Q: What does DFT (r2SCAN) give for tetragonal Sn2Ni2Gd (P4/nmm, no. 129)?
A: The largest spin moment within a sphere is 7.13 μB.

Q: What does DFT (r2SCAN) give for tetragonal GaCoPt2 (P4/mmm, no. 123)?
A: The largest spin moment within a sphere is 2.10 μB.

Task: estimate the r2SCAN+rVV10 result for Gd2GeI2 (P-3m1).
Answer: largest spin moment within a sphere 7.06 μB

Task: estimate the DFT (r2SCAN) result for monoclinic MnAg4Sb2S6 (P21/c, no. 14).
Answer: largest spin moment within a sphere 4.37 μB, mean spin splitting in the top 1 eV of filled states 0.028 eV, mean spin splitting in the bottom 1 eV of empty states 0.036 eV and best other order less best altermagnet 0.1 meV per magnetic atom

Task: estimate the DFT (r2SCAN) result for hexagonal AlCrKH6 (P-6m2, no. 187).
Answer: largest spin moment within a sphere 1.40 μB

Q: What does DFT (r2SCAN) give for Mg3MnPt4 (Pmma)?
A: The largest spin moment within a sphere is 4.09 μB and the best other order less best altermagnet is -34 meV per magnetic atom.

Task: estimate the r2SCAN+U result for Sr2CrNpO6 (P-1).
Answer: largest spin moment within a sphere 2.42 μB

Q: What does DFT (r2SCAN) give for tetragonal UCeSbN2 (I4mm, no. 107)?
A: The largest spin moment within a sphere is 1.05 μB.